First-principles data

Task: estimate the PET-OMat-S (machine-learned potential) result for hexagonal Ta4Ni3 in P6/mmm.
Answer: softest optical mode frequency at q = 0 (negative if unstable) 83.04 cm^-1

Task: estimate the rVV10 result for cyclohexasulfur (sulphur) (at 0.5 GPa).
Answer: softest optical mode frequency at q = 0 (negative if unstable) 103.8 cm^-1

Task: estimate the MACE-MPA-0 (machine-learned potential) result for tetragonal SrMg2Sn2 in I4/mmm (+2.4% uniaxial strain along [110], other dimensions held).
Answer: softest optical mode frequency at q = 0 (negative if unstable) 44.45 cm^-1

Q: What does PBEsol give for rhombohedral indium gallium zinc oxide in R3m (+0.75% uniaxial strain along [1-100])?
A: The softest optical mode frequency at q = 0 (negative if unstable) is 86.56 cm^-1.

Q: What does r2SCAN give for monoclinic CsBeBrCl2 in Cc (+1.2% uniaxial strain along [100])?
A: The softest optical mode frequency at q = 0 (negative if unstable) is 33.92 cm^-1, the average high-frequency dielectric constant is 2.539 and the direction-averaged n(0) is 1.593.

Task: estimate the r2SCAN+D3(BJ) result for cubic LiTaIrAl in F-43m (+3% biaxial strain in the (001) plane).
Answer: softest optical mode frequency at q = 0 (negative if unstable) 159.2 cm^-1, average high-frequency dielectric constant 19.02 and direction-averaged n(0) 4.362

Q: What does PET-OMat-S (machine-learned potential) give for Y2RuPdZn in Imm2 (on the lattice of Y2RuNiZn)?
A: The softest optical mode frequency at q = 0 (negative if unstable) is 98.56 cm^-1.

Task: estimate the r2SCAN result for orthorhombic Si2CGe in Fmm2 (-2.4% uniaxial strain along [001], other dimensions held).
Answer: softest optical mode frequency at q = 0 (negative if unstable) 156.6 cm^-1